{"formula": "clean ruthenium (0001) surface", "case": "reaction Ru(EtCp)(dmpd) → C14H19Ru* + H* (by C-H scission; Ru(EtCp)(dmpd) = (2,4-dimethylpentadienyl)(ethylcyclopentadienyl)ruthenium) at a full inhibitor layer of trimethoxy(propyl)silane (bound by Si(nPr)(OMe)3 → SiC6H15O3* + ½ H2; 1.9 per nm²), surface cell area 1.57 nm²", "xc": "r²SCAN+rVV10", "remark": "an unconfirmed saddle", "r‡(C–H) for the reacting atoms [Å]": 1.84, "r‡(H–Ru) for the reacting atoms [Å]": 1.82, "r‡(C–Ru) for the reacting atoms [Å]": 2.82}
{"formula": "corundum (Al2O3)", "case": "vanadium dopant on an aluminum site, defect conc. 1E20/cm3, q = -1, 3 unpaired e⁻, excl. free-carrier scattering", "xc": "PBEsol (partly with r²SCAN force constants) + T-matrix and Boltzmann transport", "remark": "the same calculation in r2SCAN missed its lab check on dopants that give free carriers; the defect's scattering is probably a little low; leaves out scattering by the defect's spin or reorientation", "average phonon-defect relaxation rate 1/τ at 2 THz, force-constant change only [ns⁻¹]": 0.22, "average phonon-defect relaxation rate 1/τ at 3 THz, force-constant change only [ns⁻¹]": 1.2, "average phonon-defect relaxation rate 1/τ at 4 THz, force-constant change only [ns⁻¹]": 4.0, "average phonon-defect relaxation rate 1/τ at 6 THz, force-constant change only [ns⁻¹]": 27, "average phonon-defect relaxation rate 1/τ at 8 THz, force-constant change only [ns⁻¹]": 44, "average phonon-defect relaxation rate 1/τ at 12 THz, force-constant change only [ns⁻¹]": 95}
{"formula": "gas-phase AlH(CH3)2 + Si2Cl6 silylation product complex before separation into Al(SiCl3)(CH3)2 and SiHCl3", "case": "singlet spin state", "xc": "ωB97X-D3(BJ)", "Al–H distance (bond broken in the reaction) [Å]": 3.24, "MBO(Al–H) for the bond broken during the reaction": 0.00, "breaking Si–Si bond length [Å]": 3.92, "Mayer bond index of the scissile Si–Si bond": 0.00, "d(Al–Si) for the bond formed by the reaction [Å]": 2.45, "Mayer bond order (MBO) of the Al–Si bond created during the reaction": 0.78}
{"formula": "C54 TiSi2(001)/Ti-terminated TiN(111) coincidence interface containing interstitial F", "case": "one solute atom in 1.38 nm², cells matched 7:19 at the surfaces, in-plane twist 4.2°, TiN strains -3.1% and -3.6%, abc setting ordered shortest to longest", "xc": "RPBE", "remark": "the same calculation in r2SCAN missed its lab check; an idealized interface, with no sites tried inside the TiN; the host has moments that may be an artifact; the interface was relaxed in a higher electronic state; the conductor would break within itself first", "change in ideal work of separation per segregant atom, Rice-Wang thermodynamic model, segregant on the TiN fracture surface (negative if embrittling) [eV]": -2.46}
{"formula": "fcc Al", "case": "r²SCAN geometry", "xc": "r²SCAN + Boltzmann transport with a constant mean free path", "remark": "this method missed its lab check", "low-field Hall coefficient R_0 at T = 295 K [×10⁻¹⁰ m³/C]": -0.438}
{"formula": "regular Si-O bond near the interface of SiO2 on Si(001)", "case": "0.7 Å into the amorphous SiO2 from interface 1, total charge 0, reaction: among the atoms of Si-O + H2, a step that breaks H-H and forms Si-H and O-H", "xc": "HISS", "remark": "one path at one site in one model; not checked against measurements", "energy difference between final and initial states, E_f − E_i [eV]": 1.73}
{"formula": "amorphous phase of In-Ga-Zn-O with 2:1:1 cation stoichiometry", "case": "Ga atom (bonded to 4 O at 1.85 to 1.89 Å), no defects, quench #3", "xc": "LAK on r²SCAN geometries", "remark": "such values missed their lab check; a learned potential made the glass", "C_Q (e²qQ/h) of ⁷¹Ga [MHz]": -8.5}
{"formula": "bare Ag(111)", "case": "ordered monolayer of the thiol C11H24S (R-SH → RS* + ½ H2, R = undecyl), 4.63 molecules per nm², 1 per cell", "xc": "optB88-vdW on rev-vdW-DF2 geometries", "remark": "this kind of calculation missed its lab check; without the metal adatoms that real thiolates bind; such changes were mostly too negative; noisy by about 0.05 eV", "WF shift vs. uncoated substrate [eV]": -0.62}